Simulation summary

Formula & Case & Functional & Zr-N bond distance (bond to the leaving group) [angstrom] \\
\hline
second intermediate in the aqueous cleavage of the Zr-N bond of ZrF3-NH2 (a cluster model of the oxidised surface of a nitride of Zr) by HF2⁻ & 3 further explicit waters, etchant at 1 mol/L, a path on which the metal first binds the new group; at this point: with the bond whole and a new group other than water on the metal & B3LYP-D4/C-PCM & 2.376 \\